{"formula": "amorphous InGaZnO4 (cooled at 270 K/ps)", "case": "O atom (bonded to 2 In and 1 Ga at 1.82 to 2.20 Å), defect-free, quenched sample 2", "xc": "LAK on r²SCAN geometries", "remark": "such values missed their lab check; a learned potential made the glass", "¹⁷O quadrupole coupling C_Q (eQV_zz/h) [MHz]": 5.22}